Compound, Space group, Case, Method, Median free path (heat carriers) [nm], Median speed (heat carriers) [km/s], Median lifetime (heat carriers) [ps]
wurtzite CdO, -, evaluated at temperature T = 300 K, r2SCAN, 26, 1.9, 13
Ca6P3N, "R-3, no. 148", evaluated at temperature T = 300 K, r²SCAN+rVV10, 48, 2.9, 16
FeSr2O3Br, "P4/nmm, no. 129", evaluated at temperature T = 300 K, r²SCAN+U+rVV10, 24, 2.6, 8.6
RuAlSr4O8, "Cmmm, no. 65", evaluated at temperature T = 300 K, r2SCAN, 43, 3.5, 12
alpha-GaGeTe, -, evaluated at temperature T = 600 K, r²SCAN+rVV10, 49, 1.9, 25
Li3YB2O6, "P2_1/c, no. 14", evaluated at temperature T = 300 K, r2SCAN, 25, 3.4, 6.4
LiAuS, Fddd, at 300 K, r2SCAN, 13, 1.3, 12
ordered In0.5GaAl0.5O3, "C2/c, no. 15", evaluated at temperature T = 600 K, r2SCAN, 50, 3.6, 10
Cr4AlZnS8, "F-43m, no. 216", evaluated at temperature T = 300 K, r2SCAN, 150, 3.4, 38
ErNbO4, C2/c, at 300 K, r2SCAN, 21, 2.9, 6.1
La3YV4O16, C222, at 300 K, r2SCAN, 29, 3.4, 7.7
MnNiTeO6, "P4_2nm, no. 102", evaluated at temperature T = 600 K, r²SCAN+U, 38, 4.0, 8.1